With r²SCAN, we obtain for CaSc2In3 (space group P4/mmm) a mean interband ε″ (800–2500 nm) of 35.